Calculated properties

With optB88-vdW, we obtain for NiAuSn8 (space group C222) (-2% biaxial strain in the (001) plane) (remark: doubtful) a near-Fermi-level density of states (DOS, window half-width ≈ 0.2 eV) of 0.370 states/eV per atom.
Calculations on B2 NiGa (space group Pm-3m) with GGA-PBEsol yield a D_calc of 8.993 g/cc, a mean nearest-neighbour distance of 2.488 Å, an a-axis length of 2.873 Å and a Ni-site bond length averaged over the 8 nearest neighbours of 2.488 Å. Experimentally, it has a = 2.896 Å.
With r2SCAN meta-GGA, we obtain for VSiC2 (space group P63mc) (at 5 GPa) a near-Fermi-level density of states (DOS, window half-width ≈ 0.2 eV) of 0.470 states/eV per atom.
Calculations on hexagonal Hf₃Ta₂Ga₃ (space group P6₃/mcm) with PET-OMat-S (machine-learned potential) yield an elastic stiffness constant C44 of 70.54 GPa, a Poisson's ratio (Voigt–Reuss–Hill average) of 0.269, a speed of sound (longitudinal, polycrystalline) of 4.438 km s⁻¹, a speed of sound (shear waves, polycrystal) of 2.496 km s⁻¹ and a Debye characteristic temperature from elastic data of 311.9 K.
Calculations on trigonal ordered WS₀.₂₅Se₁.₇₅ (space group P3m1) with r2SCAN+rVV10 yield a computed bandgap energy of 0.83 eV.
With GGA-PBE, we obtain for orthorhombic CoAg₂Cu (space group Pmm2) (pressurized to 6 GPa) a near-Fermi-level density of states (DOS, window half-width ≈ 0.2 eV) of 0.897 states/eV per atom, a spin polarization near EF of -65.89 % and a maximum atom-resolved spin moment of 1.580 Bohr magnetons.
With rev-vdW-DF2, we obtain for trigonal PbReS₂Se₂ (space group P3m1) (pressurized to 3 GPa) a near-Fermi-level density of states (DOS, window half-width ≈ 0.2 eV) of 0.889 states/eV per atom.
With GGA-PBE, we obtain for monoclinic MnFe₅Sn₂Ge₂ (space group Cm) (+3% [100] uniaxial strain, lateral dimensions fixed) a computed bandgap energy of 0.00 eV.
Calculations on cubic strontium zirconium oxide with HSE06@PBE yield a computed lowest direct bandgap of 5.587 eV.
With DFT-LDA, we obtain for Cs2TiF6 (space group P-3m1) (-2.4% uniaxial strain along [1-100]) an E(ε) − E(0) of 1.284 meV per atom and a uniaxial stress (tension positive) of -1.039 GPa.
With PET-OMat-S+D3(BJ) (machine-learned potential), we obtain for monoclinic Sb₆S₂Se₃Te₄ (space group Cm) a lowest zone-center optical phonon frequency (negative if imaginary) of 37.37 cm⁻¹.
Calculations on orthorhombic ordered Ba₀.₅Ca₀.₅HfO₃ (space group Pmm2) with GGA-PBE yield a computed bandgap energy of 3.82 eV.
With GGA-PBEsol, we obtain for monoclinic In₂Au₂O₃S₃ (space group C2) (+2% (100) biaxial strain, out-of-plane dimension fixed) an E(ε) − E(0) of 4.488 meV per atom and a mean in-plane normal stress in the tension-positive convention of 2.257 GPa.
Calculations on rhombohedral LuYSc₂O₆ (space group R32) with r2SCAN meta-GGA yield a ΔHf of -3.76 eV/atom.
With PBE+SOC, we obtain for an isolated sheet of SbNbC₂ (ΔL/L0 = +2.4% along the in-plane direction orthogonal to a shortest lattice vector, other dimensions clamped) (remark: doubtful) an ionization energy of 5.69 eV.
Calculations on orthorhombic ordered Ge₀.₅Sn₀.₅HfC (space group Imm2) with WC yield a computed bandgap energy of 0.00 eV.
With PET-OMAD-S (machine-learned potential), we obtain for cubic cesium lead tribromide (+3% [110] uniaxial strain) (remark: without LO-TO splitting) a top zone-centre optical mode of 97 cm⁻¹.
With MACE-MPA-0 (machine-learned potential), we obtain for cubic NaNF₆ (space group Fm-3m) an average volume per atom of 13.2 Å3/atom.
Calculations on rhombohedral LaYAl₂O₆ (space group R32) with r2SCAN meta-GGA yield a computed bandgap energy of 5.14 eV.
With GGA-PBE, we obtain for trigonal Ag₂PtF₆ (space group P-3m1) a ΔHf of -1.20 eV/atom.
Calculations on monoclinic NbPdSi₂ (space group P2₁/m) (pressurized to 6 GPa) with PET-OMAD-S (machine-learned potential) yield an average volume per atom of 14.4 Å3/atom.
Calculations on wurtzite Si₀.₅Ge₀.₅ (space group P6₃mc) with HSEsol yield a computed bandgap energy of 0.95 eV. In experiments on Si0.5Ge0.5 (alloy, amorphous), the optical gap is 1.43 eV (film, hydrogenated a-Si,Ge:H, about 50 at.% Ge, magnetron sputtered, Tauc plot).
With DFT-LDA, we obtain for monoclinic ScGa₂AlO₆ (space group Cm) (+4.5% (001) biaxial strain, out-of-plane dimension fixed) an electron effective mass of 0.34 m0.
Calculations on chalcopyrite MgSnAs2 (space group I-42d) with vdW-DF yield a Voigt–Reuss–Hill shear modulus of 20.92 GPa, an E_VRH of 53.31 GPa, an elastic stiffness constant C11 of 58.20 GPa, an elastic stiffness constant C12 of 29.80 GPa and an elastic stiffness constant C13 of 30.36 GPa.